Computed values

| Compound | Symmetry | Functional | Result |
|---|---|---|---|
| Pd13Pt2 | P-1 | r2SCAN | minimum Pd–Pd interatomic distance 2.75 Å; first-neighbor distance r(Pd–Pt) 2.76 Å |
| RaMgAs2 | Fmm2 | r²SCAN+rVV10 | minimum As–As interatomic distance 2.47 Å; first-neighbor distance r(Mg–As) 2.67 Å; first-neighbor distance r(Ra–As) 3.43 Å |